Q: What does BEEF-vdW give for antimony replacing zinc (Sb_Zn) (site 4 of 5) in CdZn₅Te₆ (P3m1) (1/15 substitution) (remark: doubtful: the moment doesn't fit the electron count, so bands are partly filled on this k-mesh)?
A: The total spin magnetic moment of the cell is 0.778 Bohr magnetons and the largest atomic spin magnetic moment is 0.168 Bohr magnetons.

Q: What does mBEEF give for Cd substituting for In in InAl5P3Sb3 (P3m1) (1 in 4) (remark: doubtful: the moment doesn't fit the electron count, so bands are partly filled on this k-mesh)?
A: The total spin magnetic moment of the cell is 0.556 Bohr magnetons and the largest atomic spin magnetic moment is 0.068 Bohr magnetons.

Q: What does BEEF-vdW give for phosphorus replacing oxygen (P_O) (1-fold site) in ZnSeO₃ (Pnma) (with 8.33% phosphorus)?
A: The total spin magnetic moment of the cell is 1 Bohr magnetons and the largest atomic spin magnetic moment is 0.353 Bohr magnetons.

Q: What does r2SCAN give for lanthanum replacing calcium (La_Ca) in Cs₂Ca₂PAs (P4mm) (1/8 substitution) (remark: doubtful)?
A: The total spin magnetic moment of the cell is 0.081 Bohr magnetons and the largest atomic spin magnetic moment is 0.013 Bohr magnetons.

Task: estimate the HSE06+D3(BJ) result for arsenic replacing selenium (As_Se) (site 6 of 6) in InGa₃TeSe₃ (P1) (1/12 substitution) (remark: doubtful).
Answer: total spin magnetic moment of the cell 0.500 Bohr magnetons and largest atomic spin magnetic moment 0.133 Bohr magnetons

Q: What does LDA give for Rh substituting for Li in ferroelectric LiTaO3 (R3c) (1 in 8)?
A: The total spin magnetic moment of the cell is 2 Bohr magnetons and the largest atomic spin magnetic moment is 1.459 Bohr magnetons.

Task: estimate the r2SCAN result for a neutral hydrogen vacancy defect (v_H) in CsNa₂H₂F (Immm) (calculated in a cell of 30 atoms).
Answer: total spin magnetic moment of the cell 1 Bohr magnetons and largest atomic spin magnetic moment 0.020 Bohr magnetons

Task: estimate the r²SCAN+rVV10 result for a neutral hydrogen interstitial defect (Hᵢ) in Mg₆TiO₈ (Fm-3m) (calculated in a cell of 30 atoms).
Answer: total spin magnetic moment of the cell 1 Bohr magnetons and largest atomic spin magnetic moment 0.466 Bohr magnetons

Task: estimate the TASK result for a neutral fluorine vacancy defect (v_F) in BaMnZnF₆ (P312) (calculated in a cell of 27 atoms).
Answer: total spin magnetic moment of the cell 14 Bohr magnetons and largest atomic spin magnetic moment 4.698 Bohr magnetons

Task: estimate the TASK result for rhodium replacing silicon (Rh_Si) in beta-Lu₂Si₂O₇ (with 16.7% rhodium).
Answer: total spin magnetic moment of the cell 1 Bohr magnetons and largest atomic spin magnetic moment 0.597 Bohr magnetons

Task: estimate the r2SCAN result for fluorine replacing oxygen (F_O) in Fr₂NiO₂ (I4/mmm) (1/10 substitution).
Answer: total spin magnetic moment of the cell 9 Bohr magnetons and largest atomic spin magnetic moment 1.302 Bohr magnetons

Task: estimate the PBEsol result for fluorine replacing oxygen (F_O) (site 2 of 3) in kagome-staircase Ni₃V₂O₈ (1/16 substitution).
Answer: total spin magnetic moment of the cell 11 Bohr magnetons and largest atomic spin magnetic moment 1.457 Bohr magnetons